compound, space group, case, theory, remark, result
PtCuBe4, F-43m, -, r²SCAN, -, ρ 8.68 g/cm^3; energy relative to competing phases 14 meV/atom; cohesive energy 4.55 eV per atom; total density of states (TDOS) at EF 0.22 per eV per atom
CaLaNiTaO6, P21, -, r2SCAN+U, -, ρ 6.97 g/cm^3; energy relative to competing phases -11 meV/atom
HfNF, P4/mmm, -, r2SCAN+rVV10, -, compression modulus 209 GPa
LuInSe2, R-3m, (0001) facet, r2SCAN+rVV10, may be polar, γ_surf 0.66 J/m^2
BeS, Cc, (010) facet, RPBE, -, E_ads of CO (RPBE) -0.51 eV
NiPt2, R-3m, -, r²SCAN, -, cell volume per atom 14.2 Å³/atom
ScZrGe2, Amm2, -, r2SCAN+rVV10, -, calculated band gap 0.00 eV
VCo2, P42/mnm, -, r²SCAN, -, enthalpy of formation -0.03 eV per atom
Bi2AuTe4, R-3m, (0001) facet, r2SCAN+rVV10, -, E_vac − EF 5.07 eV
Ca5YWO7F5, P1, -, r2SCAN+rVV10, -, elastic shear modulus 54 GPa; elastic modulus (E) 139 GPa
Cs6Pt5, R-3, -, r²SCAN, -, enthalpy of formation -0.15 eV per atom
AuP5O13, Pc, -, HSE, -, calculated smallest valence-to-conduction band separation at the same k-point 3.73 eV; calculated energy gap including spin-orbit interaction 3.58 eV
Lu2RuAl, P4/mmm, -, r²SCAN, -, elastic shear modulus 54 GPa; elastic modulus (E) 136 GPa
Ga2Al4O9, C2/m, -, r²SCAN, -, enthalpy of formation -2.89 eV per atom
MgAl2GeAs4, Pmn21, -, HSE, -, calculated smallest valence-to-conduction band separation at the same k-point 2.08 eV; calculated energy gap including spin-orbit interaction 1.61 eV
Li3Zn2FeO6, C2/m, -, r2SCAN+U, -, elastic shear modulus 60 GPa; elastic modulus (E) 154 GPa
Li4Sr4Sb3As, Pmn21, -, HSE, -, calculated smallest valence-to-conduction band separation at the same k-point 1.29 eV; calculated energy gap including spin-orbit interaction 1.14 eV
La4Ni13Br, R-3m, -, r²SCAN, -, ρ 7.29 g/cm^3; energy relative to competing phases 56 meV/atom; cohesive energy 4.67 eV per atom; total density of states (TDOS) at EF 0.53 per eV per atom
Sr12Pd12Ag12Zn8Ga, Pm-3m, -, r²SCAN, -, cell volume per atom 21.6 Å³/atom
LaNb3O9, Pna21, -, r²SCAN, -, cell volume per atom 12.2 Å³/atom
Ta4CN3, P63/mmc, compare: mixture, RPBE against the same mixture relaxed again, -, energy above the competing-phase mixture (RPBE) 55 meV/atom
NaCd2GaTe4, Pmn21, -, r²SCAN, -, magnetic moment 0.00 μB per atom
MnTi6SnO16, Cmm2, -, r2SCAN+U, -, compression modulus 229 GPa
Ni8Zn2N3, Cmmm, (010) facet, RPBE, -, E_ads of COOH (RPBE) -0.05 eV; E_ads of HCOO (RPBE) -0.11 eV; DFT-RPBE adsorption energy of COOH relative to that of HCOO 0.06 eV